Simulation summary

- h-BN (P63/mmc), O on N's site next to Si on B's site, at the measured lattice, charge +1, spin 1/2, about Cs symmetry, nucleus: N with 2 B at 1.43 to 1.44 Å and 1 Si at 1.68 Å, 1.68 Å from the atom with the most spin, mean of 2 alike: HSE06 principal ¹⁴N hyperfine value (smallest in size) 14.3 MHz, principal ¹⁴N hyperfine value (middle in size) 14.6 MHz, principal ¹⁴N hyperfine value (largest in size) 25.8 MHz, core-polarization part of the isotropic ¹⁴N hyperfine coupling -3.26 MHz